DFT results

crystal, case, method, remark, result
"clean NiSi(010) (Pnma setting, b the shortest axis)", "C atom (bonded to 3 H and C; one of 2 alike) of intact adsorbed AlMe2(OiPr), at a coverage of 0.44/nm²", PBEsol ΔSCF on r2SCAN+rVV10 geometries, "not checked against measurements; the thin slab distorts; the surface is metastable, as it has a lower form; at best metastable, as a reacted form is lower", "core-level C 1s binding-energy shift (relative to C bonded to 3 H and C in gaseous AlMe2(OiPr), after adding the adsorbate-free surface's work function) -0.58 eV"
"Si0.5Ge0.5(100)-(2×1), with one H on each dimer atom", "C atom (in C6H18N3Zr; bonded to 3 H and N; one of 6 alike) of the adsorbed product of the step Si-H* + Zr(NMe2)4 → Si-Zr(NMe2)3* + HNMe2, coverage 0.82 per nm²", r2SCAN ΔSCF on r2SCAN+rVV10 geometries, not checked against measurements; one random arrangement of the alloy; the product may have lower forms, "C 1s XPS binding-energy shift referenced to the 8-atom mean for C bonded to 3 H and N in gaseous Zr[N(CH3)2]4 0.00 eV; initial-state part of the C 1s shift (relative to C bonded to 3 H and N in gaseous Zr(NMe2)4, a mean over 8 such atoms) 1.02 eV; final-state (screening) part of the C 1s shift relative to C bonded to 3 H and N in gaseous Zr(NMe2)4, a mean over 8 such atoms -1.02 eV"
α-quartz SiO2(10-10) with 7.6 vicinal silanols per nm², "C atom (bonded to 3 H and Al; C-Al 1.98 Å; one of 2 alike) of intact adsorbed AlMe3, at a coverage of 0.76/nm²", HSE06 ΔSCF on r2SCAN+rVV10 geometries, not checked against measurements, C 1s core-level shift (CLS) referenced to C coordinated by 3 H and Al in the free AlMe3 molecule -0.70 eV
"hydroxylated hexagonal La2O3(0001), with 10.0 OH per nm²", "C atom (in C7H11HfN; bonded to 3 H and N; one of 2 alike) of the adsorbed product of the step O-H* + O-Hf(C5H5)(NMe2)2* → (O)2Hf(C5H5)(NMe2)* + HNMe2 (earlier: HfCp(NMe2)3 binds at O-H and loses NMe2 as HNMe2), coverage 0.83 per nm²", r2SCAN ΔSCF on r2SCAN+rVV10 geometries, "not checked against measurements; one of several forms of this termination; the surface is metastable, as it has a lower form; the product may have lower forms; a little less sure, as it converged slowly", BE(C 1s) − BE(C 1s of C bound to 3 H and one N in gas-phase HfCp(NMe2)3) -0.93 eV; screening part of the carbon 1s core-level shift measured from C with 3 H and one N as bonded neighbours in CpHf(NMe2)3 vapour -0.80 eV
bare W(110), "C atom (in C6H6N; bonded to H and 2 C, and to W of the surface; C-C 1.46 to 1.47 Å, C-surface W 2.18 Å; one of 3 alike) of the adsorbed product of the step aniline → NHPh* + H* (aniline dissociates at a bond to H), coverage 0.88 per nm²", PBEsol ΔSCF on r2SCAN+rVV10 geometries, not checked against measurements; the product may have lower forms, "core-level C 1s binding-energy shift (relative to C bonded to H and 2 C in gaseous aniline, C-C 1.39 to 1.40 Å, after adding the adsorbate-free surface's work function) -0.97 eV"
bare (010) face of beta-Ga2O3, "C atom (bonded to 3 H and C; C-C 1.52 Å) of intact adsorbed acetylacetone (enol), at a coverage of 0.73/nm²", r2SCAN ΔSCF on r2SCAN+rVV10 geometries, "not checked against measurements; the surface is metastable, as it has a lower form; at best metastable, as a reacted form is lower; a bond of the surface opens", "C 1s XPS chemical shift vs. C bonded to 3 H and one C (1.49 Å bond to its heavy neighbor) in gaseous acetylacetone -1.26 eV; initial-state part of the C 1s shift (relative to C bonded to 3 H and C in gaseous Hacac, 1.49 Å from its heavy neighbour) -0.06 eV; final-state (screening) part of the C 1s shift (relative to C bonded to 3 H and C in gaseous Hacac, 1.49 Å from its heavy neighbour) -1.20 eV"
amorphous Al2O3 with 7.2 F per nm², "C atom (bonded to H, O and 2 C) of intact adsorbed AlMe2(OiPr), coverage 0.90 per nm²", r2SCAN ΔSCF on r2SCAN+rVV10 geometries, "not checked against measurements; one small patch, and a learned potential made the glass; the surface is metastable, as it has a lower form; a bond of the surface opens", "C 1s core-level shift with respect to C bound to H, O and 2 C in gas-phase dimethylaluminum isopropoxide 0.84 eV; initial-state part of the C 1s shift (relative to C bonded to H, O and 2 C in gaseous AlMe2(OiPr)) 1.62 eV; C 1s final-state (relaxation) shift relative to C bonded to H, O and 2 C in gas-phase DMAI -0.78 eV"
bare Cu2O(111), "C atom (bonded to 3 H and Si; one of 2 alike) of intact adsorbed SiMe2(NMe2)2, coverage 0.81 per nm²", PBEsol ΔSCF on r2SCAN+rVV10 geometries, "not checked against measurements; another termination may be more stable; the surface is metastable, as it has a lower form", C 1s binding energy shift relative to C bonded to 3 H and one Si in gas-phase SiMe2(NMe2)2 0.09 eV
Si(100)-(2×1) with the dangling bond of every dimer atom saturated by one Cl, "C atom (bonded to H, C and N; one of 2 alike) of intact adsorbed imidazole, at a coverage of 0.85/nm²", r2SCAN ΔSCF on r2SCAN+rVV10 geometries, "not checked against measurements; a bond of the surface opens; less sure, as electrons probably drifted into a level that the hole pulls down", "core-level C 1s binding-energy shift (relative to C bonded to H, C and N in gaseous imidazole, a mean over 2 such atoms) 0.74 eV; final-state (screening) part of the C 1s shift (relative to C bonded to H, C and N in gaseous imidazole, a mean over 2 such atoms) -1.86 eV"
nitrided SiO2 film on the polar 4H-SiC surfaces, C atom (bonded to 2 H at 1.09 Å and 2 Si at 1.93 to 1.97 Å; bonded to the added H; 1.3 Å into the amorphous SiO2 from the interface at the Si face (0001) of 4H-SiC) at interstitial H (charge 0; spin moment 1 μB; 1.5 Å into the amorphous SiO2 from the interface at the Si face (0001) of 4H-SiC) in a stack, PBEsol ΔSCF on HSE06 geometries, atoms' shifts narrowly missed their lab check; one small model of the interface; the mean of any spin-split line; includes a wider rearrangement of the stack; atoms move off their sites; includes this model's interface dipole, C 1s core-level shift (CLS) referenced to the average binding energy inside the 4H-SiC with the defect absent 0.37 eV
surface-hydroxylated bixbyite-structured In2O3(111) bearing 3.4 bridge-bonded OH per nm², "C atom (in C4H12NSi; bonded to 2 H, N and C; one of 2 alike) of the adsorbed product of the step O-H* + SiH2(NEt2)2 → O-SiH2(NEt2)* + HNEt2, at a coverage of 0.56/nm²", PBEsol ΔSCF on r2SCAN+rVV10 geometries, not checked against measurements; the product may have lower forms, "ΔEB(C 1s) relative to gas-phase bis(diethylamino)silane (C bonded to 2 H, N and C) -1.19 eV"
bare (111)-oriented iridium surface, "C atom (in C8H13Pt; bonded to H and 2 C, and to Ir of the surface; one of 2 alike) of the adsorbed product of the step Pt(MeCp)Me3 → Pt(MeCp)Me2* + Me*, at a coverage of 0.98/nm²", PBEsol ΔSCF on r2SCAN+rVV10 geometries, not checked against measurements; the product may have lower forms, "core-level C 1s binding-energy shift (relative to C bonded to H, 2 C and Pt in gaseous Pt(MeCp)Me3, C-C 1.43 Å, C-Pt 2.33 Å, after adding the adsorbate-free surface's work function) -0.66 eV"
"hydroxylated m-HfO2(-111) surface with terminal OH, bridging OH and H2O coverages of 2.3, 2.3 and 2.3 nm⁻²", "C atom (in C4H10AlO; bonded to 3 H and C; one of 2 alike) of the adsorbed product of the step O-H* + AlMe2(OiPr) → O-AlMe(OiPr)* + CH4, at a coverage of 0.76/nm²", r2SCAN ΔSCF on r2SCAN+rVV10 geometries, not checked against measurements; the product may have lower forms, chemical shift of the C 1s binding energy against C with 3 H and one C as neighbours in the free AlMe2(OiPr) molecule -0.64 eV; initial-state part of the C 1s shift (relative to C bonded to 3 H and C in gaseous AlMe2(OiPr)) 0.45 eV; final-state (screening) contribution to the C 1s core-level binding-energy shift relative to C bonded to 3 H and C in gaseous AlMe2(OiPr) -1.09 eV
bare β-Si3N4(0001), "C atom (bonded to H, N and 2 C; one of 2 alike) of intact adsorbed SiH3(NiPr2), coverage 0.67 per nm²", HSE06 ΔSCF on r2SCAN+rVV10 geometries, "not checked against measurements; the surface is metastable, as it has a lower form; at best metastable, as a reacted form is lower", "core-level C 1s binding-energy shift (relative to C bonded to H, N and 2 C in gaseous SiH3(NiPr2)) 0.86 eV"
"hydroxylated anatase TiO2(001), with 4.7 terminal OH per nm²", "C atom (in C4H8O; bonded to 2 H and 2 C; one of 2 alike) of reacted butanal (turned into C4H9O2 (with OH from the slab, on Ti)), coverage 0.78 per nm²", r2SCAN ΔSCF on r2SCAN+rVV10 geometries, not checked against measurements; the real surface's full reconstruction is left out; other products may be lower, "core-level C 1s binding-energy shift (relative to C bonded to 2 H and 2 C in gaseous butanal, a mean over 2 such atoms) -0.98 eV; initial-state part of the C 1s shift (relative to C bonded to 2 H and 2 C in gaseous butanal, a mean over 2 such atoms) 0.11 eV; final-state (screening) part of the C 1s shift (relative to C bonded to 2 H and 2 C in gaseous butanal, a mean over 2 such atoms) -1.09 eV"
bare (110)-oriented molybdenum surface, "C atom (bonded to H and 2 C, and to Mo of the surface; one of 2 alike) of intact adsorbed CoCp2, at a coverage of 0.89/nm²", RPBE ΔSCF on r2SCAN+rVV10 geometries, "not checked against measurements; partly dissociated, with a bond stretched by over 18%", EB(C 1s) + Φ(adsorbate-free surface) − EB(C 1s of C bonded to 4 H in gas-phase CH4) -2.69 eV
bare Al(111), "C atom (in C11H10Co2O5; bonded to H, C and 2 Co) of the adsorbed product of the step CCTBA → CO* + C11H10Co2O5* (CCTBA dissociates at its Co-C bond), coverage 0.91 per nm²", PBEsol ΔSCF on r2SCAN+rVV10 geometries, "not checked against measurements; the product may have lower forms; a charge-transfer final state, so the main line may lie higher", "core-level C 1s binding-energy shift (relative to C bonded to H, C and 2 Co in gaseous CCTBA, after adding the adsorbate-free surface's work function) -1.88 eV"
bare Cu(111), "C atom (bonded to 3 H and N; one of 4 alike) of intact adsorbed Hf(NEtMe)4, coverage 0.67 per nm²", RPBE ΔSCF on r2SCAN+rVV10 geometries, not checked against measurements, "core-level C 1s binding-energy shift (relative to C bonded to 3 H and N in gaseous Hf(NEtMe)4, a mean over 4 such atoms, after adding the adsorbate-free surface's work function) -0.78 eV"
diamond (carbon), "substitutional aluminum paired with substitutional silicon, charge +1, atom: C with 3 C at 1.52 to 1.54 Å and 1 Si at 1.79 Å, 1.8 Å from the defect", PBEsol ΔSCF on r2SCAN geometries, such values missed their lab check; one k-point can split like atoms by about 0.3 eV, "EB(C 1s) − EB(C 1s, perfect crystal) -0.62 eV"
bare (0001)-oriented cobalt surface, "C atom (bonded to 2 H, C and I) of intact adsorbed EtI, at a coverage of 1.19/nm²", RPBE ΔSCF on r2SCAN+rVV10 geometries, "not checked against measurements; at best metastable, as a reacted form is lower", "core-level C 1s binding-energy shift (relative to C bonded to 2 H, C and I in gaseous EtI, after adding the adsorbate-free surface's work function) -2.62 eV"
pristine TiN(100), "C atom (in C4H10AlO; bonded to 3 H and C; one of 2 alike) of the adsorbed product of the step AlMe2(OiPr) → AlMe(OiPr)* + Me*, at a coverage of 0.86/nm²", r2SCAN ΔSCF on r2SCAN+rVV10 geometries, "not checked against measurements; the program warned about the relaxation's electronic state; the product may have lower forms; the hole is probably overscreened in this small cell; a charge-transfer final state, so the main line may lie higher", "core-level C 1s binding-energy shift (relative to C bonded to 3 H and C in gaseous AlMe2(OiPr), after adding the adsorbate-free surface's work function) -1.18 eV; final-state (screening) part of the C 1s shift (relative to C bonded to 3 H and C in gaseous AlMe2(OiPr), after adding the adsorbate-free surface's work function) -1.44 eV"
surface-hydroxylated bixbyite-structured Y2O3(111) bearing 3.1 bridge-bonded OH per nm², "C atom (in C5H7O2; bonded to H and 2 C) of reacted acetylacetone (enol) (split into C5H7O2 (on Y) and H (on O)), at a coverage of 0.52/nm²", PBEsol ΔSCF on r2SCAN+rVV10 geometries, not checked against measurements; other products may be lower, shift in carbon 1s binding energy from that of carbon bonded to hydrogen and 2 carbon atoms in acetylacetone vapour -1.59 eV
pristine RuAl(110), "C atom (in C10H9Co2O4; bonded to O and Co, and to 2 Ru and Al of the surface) of reacted dicobalt hexacarbonyl tert-butylacetylene (split into C10H9Co2O4 (on Al and Ru), 2 × CO (on Ru) and H (on Ru)), at a coverage of 1.00/nm²", PBEsol ΔSCF on r2SCAN+rVV10 geometries, not checked against measurements; other products may be lower, "core-level C 1s binding-energy shift (relative to C bonded to O and Co in gaseous CCTBA, a mean over 6 such atoms, after adding the adsorbate-free surface's work function) -2.85 eV"
"GaN(10-10), with one NH2 on each top Ga and one H on each top N", "C atom (in C5H7O2, which has no bond to the surface; bonded to H and 2 C) of reacted acetylacetone (enol) (split into C5H7O2 (with no bond to the surface) and H (on N)), coverage 1.01 per nm²", HSE06 ΔSCF on r2SCAN+rVV10 geometries, not checked against measurements; other products may be lower, shift in carbon 1s binding energy from that of carbon bonded to hydrogen and 2 carbon atoms in acetylacetone vapour -2.08 eV
"(111)-oriented CoSi2 with a bare surface ending in the atomic planes Si, Co, Si", "C atom (bonded to 3 H and N; one of 4 alike) of intact adsorbed Zr(NEtMe)4, at a coverage of 0.91/nm²", r2SCAN ΔSCF on r2SCAN+rVV10 geometries, not checked against measurements, "core-level C 1s binding-energy shift (relative to C bonded to 3 H and N in gaseous Zr(NEtMe)4, a mean over 4 such atoms, after adding the adsorbate-free surface's work function) -0.10 eV; initial-state part of the C 1s shift (relative to C bonded to 3 H and N in gaseous Zr(NEtMe)4, a mean over 4 such atoms, after adding the adsorbate-free surface's work function) 1.89 eV; final-state (screening) part of the C 1s shift (relative to C bonded to 3 H and N in gaseous Zr(NEtMe)4, a mean over 4 such atoms, after adding the adsorbate-free surface's work function) -1.99 eV"
clean m-ZrO2(-111), "C atom (bonded to 2 H, C and Al; C-C 1.54 Å, C-Al 2.00 Å) of intact adsorbed AlEt3, at a coverage of 0.75/nm²", HSE06 ΔSCF on r2SCAN+rVV10 geometries, not checked against measurements, "C 1s binding energy shift relative to C bonded to 2 H, C and Al in gas-phase triethylaluminum -0.91 eV"
bare C54-phase TiSi2(001), "C atom (bonded to 3 H and N; one of 8 alike) of intact adsorbed Zr(NMe2)4, at a coverage of 0.64/nm²", PBEsol ΔSCF on r2SCAN+rVV10 geometries, "not checked against measurements; the thin slab distorts; the surface is metastable, as it has a lower form; a bond of the surface opens", "core-level C 1s binding-energy shift (relative to C bonded to 3 H and N in gaseous Zr(NMe2)4, a mean over 8 such atoms, after adding the adsorbate-free surface's work function) -1.21 eV"